At the DFT-r2SCAN level, the (101) surface of BaRhGe3 (space group I4mm, tetragonal) (top layer Ge, then Ge and Rh) shows an E_vac − E_F of 4.69 eV.
At the DFT-r2SCAN level, the (20-1) surface of NdCrOSe2 (space group C2/m, monoclinic) (top layer Se, then Cr) shows an E_vac − E_F of 5.97 eV.
According to DFT-r2SCAN, the (110) surface of Sc2Ni2Sn (space group P4/mbm, tetragonal) (top layer Ni, then Sc2Ni2) has an E_vac − E_F of 4.14 eV.
According to DFT-r2SCAN, the (110) surface of Ir2AuZn3 (space group Cmmm, orthorhombic) (top layer a half-occupied layer of Au, then Zn) has an E_vac − E_F of 4.60 eV.
At the DFT-r2SCAN level, the (100) surface of LaSnO (space group P4/nmm) (ending in half a plane of LaSnO over LaSnO) shows an E_vac − E_F of 2.85 eV.
At the DFT-r2SCAN level, the (101) surface of ErPtAl (space group Pnma, orthorhombic) (top layer ErPt, then Er) shows an E_vac − E_F of 3.23 eV.
At the DFT-r2SCAN level, the (100) surface of rock-salt lutetium monoselenide (top layer LuSe, then LuSe) shows an E_vac − E_F of 2.92 eV.
According to DFT-r2SCAN, the (20-1) surface of Y2Fe2B2C (space group C2/m, monoclinic) (top layer B, then Fe) has an E_vac − E_F of 4.69 eV.